Calculated properties

Calculations on Lu4SnN2S in P-6m2 with DFT (PBEsol) yield a resistivity at 300 K of 20.8 μΩ cm.
With DFT (PBEsol), we obtain for Mo2GaC in R3m a resistivity at 300 K of 17.4 μΩ cm.
Calculations on TaMoCN in P-3m1 with DFT (PBEsol) yield a resistivity at 300 K of 25.6 μΩ cm.
Calculations on Ti3VC2Sb2 in P3m1 with DFT (PBEsol) yield a resistivity at 300 K of 20.1 μΩ cm.
Calculations on BaLa3 in P4/mmm with DFT (PBEsol) yield a resistivity at 300 K of 78.0 μΩ cm.
With DFT (r2SCAN), we obtain for TaWTi in Amm2 (using the TaWMo cell parameters) a resistivity at 300 K of 23.6 μΩ cm.
With DFT (PBEsol), we obtain for IrCd2 in Fm-3m a resistivity at 300 K of 6.1 μΩ cm.
Calculations on InAl3 in Cmmm with DFT (PBEsol) yield a resistivity at 300 K of 5.6 μΩ cm.